First-principles data

In-Zn-O in the amorphous phase (In:Zn at. ratio 1:2), O atom (bonded to 1 In and 3 Zn; 3.37 Å from the defect) at an O vacancy (charge 0; the missing O was bonded to 1 In and 3 Zn; nearest metals Zn at 1.7 Å, In at 2.4 Å, Zn at 2.4 Å, Zn at 2.7 Å and Zn at 3.0 Å)
functional: LAK on r²SCAN geometries
remark: such values missed their lab check; a learned potential made the glass
oxygen-17 quadrupolar coupling C_Q: -1.97 MHz

amorphous In-Zn oxide (In:Zn = 1:3), O atom (bonded to 1 In and 3 Zn; 2.88 Å from the defect) at an O vacancy (charge 0; the missing O was bonded to 2 In and 2 Zn; nearest metals Zn at 1.8 Å, In at 2.2 Å, In at 2.2 Å, Zn at 2.4 Å and Zn at 3.1 Å)
functional: HSE06 on r²SCAN geometries
remark: such values missed their lab check; a learned potential made the glass; it may ionize in a larger cell
oxygen-17 quadrupolar coupling C_Q: 1.70 MHz

amorphous Ga-Zn oxide (Ga:Zn = 1:5), O atom (bonded to 4 Zn; 3.19 Å from the defect) at interstitial H (charge +1; as a hydroxyl; nearest metals Zn at 2.4 Å, Zn at 2.5 Å, Zn at 2.6 Å, Zn at 2.8 Å and Zn at 2.8 Å)
functional: LAK on r²SCAN geometries
remark: such values missed their lab check; a learned potential made the glass
oxygen-17 quadrupolar coupling C_Q: 1.77 MHz

Ga-Zn-O in the amorphous phase (Ga:Zn at. ratio 2:1), O atom (bonded to 1 Ga and 2 Zn; 3.71 Å from the defect) at interstitial H (charge +1; as a hydroxyl; nearest metals Ga at 2.3 Å, Zn at 2.5 Å, Zn at 2.5 Å, Ga at 2.9 Å and Ga at 3.1 Å)
functional: DFT (r2SCAN)
remark: such values missed their lab check; a learned potential made the glass
oxygen-17 quadrupolar coupling C_Q: 4.46 MHz
η (EFG): 0.44

In-Ga-O in the amorphous phase (In:Ga at. ratio 1:1), O atom (bonded to 4 In; 2.94 Å from the defect) at an O vacancy holding one H (charge -1; as H on metal; the missing O was bonded to 2 In and 1 Ga; nearest metals Ga at 1.9 Å, In at 2.3 Å, In at 2.5 Å, In at 3.6 Å and Ga at 3.7 Å)
functional: LAK on r²SCAN geometries
remark: such values missed their lab check; a learned potential made the glass; it may ionize in a larger cell; metals trap two of the electrons, and in HSE06 such forms are almost never as stable as charge +1; the sign means little, as η is near 1
oxygen-17 quadrupolar coupling C_Q: -1.62 MHz

In-Zn-O in the amorphous phase (In:Zn at. ratio 1:5), O atom (bonded to 4 Zn; 3.24 Å from the defect) at interstitial H (charge -1; as a hydroxyl; nearest metals Zn at 2.4 Å, Zn at 2.5 Å, Zn at 2.7 Å, Zn at 2.8 Å and Zn at 2.8 Å)
functional: LAK on r²SCAN geometries
remark: such values missed their lab check; a learned potential made the glass; it may ionize in a larger cell; metals trap two of the electrons, and in HSE06 such forms are almost never as stable as charge +1
oxygen-17 quadrupolar coupling C_Q: 4.00 MHz

amorphous In-Ga-Zn oxide (In:Ga:Zn = 1:4:1), O atom (bonded to 1 In and 2 Ga; 2.52 Å from the defect) (the lower in coupling of 2 such) at an O vacancy holding one H (charge -1; as H on metal; the missing O was bonded to 1 In and 2 Ga; nearest metals Ga at 1.8 Å, Ga at 2.0 Å, In at 2.5 Å, Zn at 3.3 Å and Ga at 3.4 Å)
functional: HSE06 on r²SCAN geometries
remark: such values missed their lab check; a learned potential made the glass; it may ionize in a larger cell; metals trap two of the electrons, and in HSE06 such forms are almost never as stable as charge +1
oxygen-17 quadrupolar coupling C_Q: 5.07 MHz

a-InGaZnO (In:Ga:Zn = 1:1:2), O atom (bonded to 3 In and 1 Zn; 3.07 Å from the defect) at interstitial H (charge -1; as H on metal; nearest metals Zn at 1.7 Å, Ga at 1.7 Å, Zn at 2.6 Å, Ga at 3.2 Å and In at 3.3 Å)
functional: DFT (r2SCAN)
remark: such values missed their lab check; a learned potential made the glass; usually not the lowest form at this charge; includes a lasting rearrangement of the glass
oxygen-17 quadrupolar coupling C_Q: -2.11 MHz
η (EFG): 0.55

In-Zn-O in the amorphous phase (In:Zn at. ratio 1:1), O atom (bonded to 4 Zn; 3.41 Å from the defect) at interstitial H (charge -1; as a hydroxyl; nearest metals Zn at 2.4 Å, Zn at 2.5 Å, Zn at 2.6 Å, Zn at 2.8 Å and In at 3.3 Å)
functional: DFT (r2SCAN)
remark: such values missed their lab check; a learned potential made the glass; it may ionize in a larger cell; metals trap two of the electrons, and in HSE06 such forms are almost never as stable as charge +1
oxygen-17 quadrupolar coupling C_Q: 2.03 MHz
η (EFG): 0.72

a-InGaZnO (In:Ga:Zn = 5:1:3), O atom (bonded to 4 In; 3.47 Å from the defect) at an O vacancy with one H 2.5 Å away (charge -1; as H on metal; the missing O was bonded to 3 In and 1 Zn; the metals nearest to the vacant site are In at 1.6 Å, In at 1.8 Å, Zn at 2.7 Å, In at 2.7 Å and In at 3.3 Å)
functional: LAK on r²SCAN geometries
remark: such values missed their lab check; a learned potential made the glass; metals trap two of the electrons, and in HSE06 such forms are almost never as stable as charge +1
oxygen-17 quadrupolar coupling C_Q: 3.54 MHz

amorphous Ga2O3, O atom (bonded to 3 Ga; 3.61 Å from the defect) at an O vacancy holding one H (charge +1; as H on metal; the missing O was bonded to 3 Ga; nearest metals Ga at 1.9 Å, Ga at 2.2 Å, Ga at 2.6 Å, Ga at 2.7 Å and Ga at 2.9 Å)
functional: LAK on r²SCAN geometries
remark: such values missed their lab check; a learned potential made the glass
oxygen-17 quadrupolar coupling C_Q: 4.36 MHz

In-Ga-O in the amorphous phase (In:Ga at. ratio 3:1), O atom (neighbours In at 2.06 Å (which has 5 O), In at 2.14 Å (5 O), In at 2.36 Å (6 O), In at 2.42 Å (6 O); 3.62 Å from the defect) at an O vacancy (charge +2; the missing O was bonded to 4 In; nearest metals In at 2.1 Å, In at 2.2 Å, In at 2.4 Å, In at 2.6 Å and In at 3.5 Å)
functional: LAK on r²SCAN geometries
remark: such values missed their lab check; a learned potential made the glass; the structure isn't a minimum in HSE06
oxygen-17 quadrupolar coupling C_Q: -2.47 MHz
η (EFG): 0.68